Calculated properties

## VMo5 (Cmmm), (100) surface plane, 4.4 Å film
r2SCAN results
work function: 4.47 eV

## TaPt2, (001)-oriented film, about 10 Å thick, with Ag for the outermost Pt
PBEsol results
work function: 4.97 eV

## VNbO4 (I41/a), (001) surface plane, 12.6 Å film
BEEF-vdW results
work function: 4.96 eV

## HfZr2Ti2N5 (I4mm), (110) surface plane, 4.4 Å film
HSE06 results
work function: 2.42 eV

## hexagonal Na3P (P63/mmc), (10-10) surface, 8.5 Å film
LDA results
work function: 3.17 eV

## Sr2NiGe (R3m), (11-20) surface, 8.4 Å film
r2SCAN results
work function: 2.76 eV

## GaAl2PAs2 (Immm), (100) surface plane, 7.2 Å film
PBEsol results
work function: 4.98 eV

## VWRu, (100)-oriented film, about 8 Å thick, with Fe for the outermost Ru
r2SCAN results
remark: doubtful
work function: 3.80 eV

## RhPt2Ga2 (P-3m1), (10-10) surface, 10.7 Å film
LDA results
work function: 4.96 eV

## Sc2TaNbGe2 (P-4m2), (001) surface plane, 22.1 Å film
HSEsol results
work function: 2.58 eV

## Mn2Fe (C2/m), (100) surface, 13.0 Å film
PBEsol results
remark: doubtful
work function: 4.39 eV

## Ni3GeSi2, (001)-oriented film, about 8 Å thick ({101} on the underlying tetragonal axes)
HSE06 results
remark: doubtful
work function: 4.66 eV